First-principles data

An ordered monolayer of the thiol C6H5F9S (R-SH → RS* + H*, R = 1H,1H,2H,2H-perfluorohexyl, H* on a surface anion) on anatase-type TiO2 with a clean exposed (101) plane (coverage 2.58 molecules nm⁻², 1 per surface cell) was studied in r²SCAN+rVV10 on rev-vdW-DF2 geometries (remark: not checked against measurements; protons moved, so the layer isn't quite the equation's product), where its reaction energy per molecule relative to the uncoated surface and gas-phase molecules (negative = favorable) equals -1.42 eV.

An ordered monolayer of the carboxylic acid C9H18O2 (R-COOH → RCOO* + H*, R = octyl, H* on a surface anion) on uncoated AlN(10-10) substrate (coverage 2.59 molecules nm⁻², 2 per surface cell) was studied in r²SCAN+rVV10 on rev-vdW-DF2 geometries (remark: not checked against measurements), where its reaction energy per molecule relative to the uncoated surface and gas-phase molecules (negative = favorable) equals -5.35 eV.

Within rev-vdW-DF2, an ordered monolayer of the silanetriol C8H20O3Si (O-H* + R-Si(OH)3 → O-Si(OH)2R* + H2O, R = octyl) on Si(111), with one OH on each top Si atom (coverage 3.91 molecules nm⁻², 2 per surface cell) (remark: not checked against measurements; the silanes aren't cross-linked) is found to have a reaction energy per molecule relative to the uncoated surface and gas-phase molecules (negative = favorable) of -1.45 eV and a SAM formation energy per area vs the unfunctionalized surface and gas-phase precursor (favorable when negative) of -5.7 eV/nm².

Within BEEF-vdW on rev-vdW-DF2 geometries, an ordered monolayer of the silanetriol C8H20O3Si (O-H* + R-Si(OH)3 → O-Si(OH)2R* + H2O, R = octyl) on hydroxylated monoclinic ZrO2 (-111) with a bridging OH coverage of 4.5 per nm² (coverage 4.51 molecules nm⁻², 2 per surface cell) (remark: not checked against measurements; the silanes aren't cross-linked; includes a rearrangement of the surface) is found to have a reaction energy per molecule relative to the uncoated surface and gas-phase molecules (negative = favorable) of -1.03 eV.